First-principles data

r2SCAN run on orthorhombic LaMg5Rh6 [Cmmm, no. 65] finished: ε″ (interband, 3 eV) = 10, ε″ (interband, 5 eV) = 7.5
r2SCAN run on trigonal Sr7Al13 [P-3m1, no. 164] finished: ε″ (interband, 3 eV) = 12, ε″ (interband, 5 eV) = 4.5
r2SCAN+rVV10 run on BaAgZnSb2 [I-4m2] finished: ε″ (interband, 3 eV) = 19, ε″ (interband, 5 eV) = 7.2
r2SCAN run on hexagonal Ti2Fe3Ge [P63/mmc, no. 194] finished: ε″ (interband, 3 eV) = 18, ε″ (interband, 5 eV) = 6.3
r2SCAN run on YInGe2 [P4/mmm] finished: ε″ (interband, 0.5 eV) = 71, ε″ (interband, 0.75 eV) = 53, ε″ (interband, 1 eV) = 39, ε″ (interband, 1.25 eV) = 38, ε″ (interband, 1.5 eV) = 27, ε″ (interband, 2 eV) = 16
r2SCAN run on tetragonal V5Mn3 [P4/mmm, no. 123] finished: ε″ (interband, 0.5 eV) = 65, ε″ (interband, 0.75 eV) = 53, ε″ (interband, 1 eV) = 50, ε″ (interband, 1.25 eV) = 33, ε″ (interband, 1.5 eV) = 32, ε″ (interband, 2 eV) = 26
r2SCAN run on monoclinic Ba2InSn3 [Cm, no. 8] finished: ε″ (interband, 3 eV) = 17, ε″ (interband, 5 eV) = 6.2
r2SCAN+rVV10 run on orthorhombic BaPdSnBi [Cmcm, no. 63] finished: ε″ (interband, 3 eV) = 8.2, ε″ (interband, 5 eV) = 6.7
r2SCAN run on tetragonal Sr2PdAu3Ge4 [P-4m2, no. 115] finished: ε″ (interband, 3 eV) = 7.6, ε″ (interband, 5 eV) = 6.7
r2SCAN run on tetragonal SrPd2As2 [P4/nmm, no. 129] finished: ε″ (interband, 0.5 eV) = 76, ε″ (interband, 0.75 eV) = 47, ε″ (interband, 1 eV) = 32, ε″ (interband, 1.25 eV) = 30, ε″ (interband, 1.5 eV) = 17, ε″ (interband, 2 eV) = 8.0
r2SCAN run on tetragonal Y2InGa2 [P4/mbm, no. 127] finished: ε″ (interband, 3 eV) = 13, ε″ (interband, 5 eV) = 7.3
r2SCAN run on IrGa5 [I4/mcm] finished: ε″ (interband, 3 eV) = 27, ε″ (interband, 5 eV) = 11
r2SCAN run on Ca2Pd4Ge3 [Cmce] finished: ε″ (interband, 3 eV) = 7.8, ε″ (interband, 5 eV) = 6.7
r2SCAN run on tetragonal Ti4MoCo5 [P4/mmm, no. 123] finished: ε″ (interband, 0.5 eV) = 58, ε″ (interband, 0.75 eV) = 27, ε″ (interband, 1 eV) = 18, ε″ (interband, 1.25 eV) = 18, ε″ (interband, 1.5 eV) = 18, ε″ (interband, 2 eV) = 22
r2SCAN run on trigonal Zr3CNS [P-3m1, no. 164] finished: ε″ (interband, 0.5 eV) = 69, ε″ (interband, 0.75 eV) = 47, ε″ (interband, 1 eV) = 41, ε″ (interband, 1.25 eV) = 39, ε″ (interband, 1.5 eV) = 31, ε″ (interband, 2 eV) = 15
r2SCAN run on orthorhombic Mg3NbRh4 [Pmmm, no. 47] finished: ε″ (interband, 3 eV) = 19, ε″ (interband, 5 eV) = 8.5